When the (010) surface plane of Mg12CdZn23O36 [No. 8] is calculated with r2SCAN, the surface energy is 1.26 J/m².
When TlVO3 [No. 57] is calculated with a search for hops corrected in HSE06 (with a learned potential, which alone relaxed some or all structures) (remark: here with no correction for the supercell's size), the migration barrier for interstitial Cu along the easiest path, by HSE06 is 0.313 eV.
We ran r²SCAN+rVV10 on Cd11Zn4TaTe16 [No. 8] and found that its bulk modulus is 44 GPa.
We ran HSE06 on CrSn24Ge7Te32 [R3m] and found that its band gap by HSE06 is 0.00 eV.